Calculated properties

When Lu3PdNi2 in P4/mmm (-1% biaxial strain in the (100) plane) is calculated with WC, the calculated band gap is 0.00 eV.
We ran HSE06 hybrid DFT on Ga5AlP4Sb2 in #25 and found that its calculated band gap is 1.02 eV.
We ran M05 on Cd2TaN3 in C2/m (+2.4% uniaxial strain along [100]) and found that its calculated band gap is 2.74 eV.
We ran evGW0@r2SCAN on Tl2MnSnTe4 in I-42m and found that its calculated band gap is 1.13 eV.
When Cd2MgS3 in Cc is calculated with r2SCAN0, the calculated band gap is 3.88 eV.
We ran r2SCAN+rVV10 on SnIn2Se4 in #166 (R-3m atomic arrangement with 40% mixed pairs) and found that its calculated band gap is 0.00 eV.
When CaPdPO6 in #149 is calculated with HISS, the calculated band gap is 0.00 eV.
We ran DFT-LDA on TiRh2Al5 in #8 and found that its calculated band gap is 0.00 eV.
When SnGe3Se3Te in #6 (under biaxial strain of +2.4% in the (001) plane, other dimensions fixed) is calculated with r2SCAN meta-GGA, the calculated band gap is 0.89 eV.
When MgZrPdHg in F-43m is calculated with M06-SX, the calculated band gap is 0.00 eV.
When Sc2Hf2O7 in #227 is calculated with DFT (PBEsol), the calculated band gap is 2.14 eV.
When TiMoTaO6 in #163 (-1.5% uniaxial deformation along [11-20]) is calculated with DFT (PBEsol), the calculated band gap is 0.00 eV.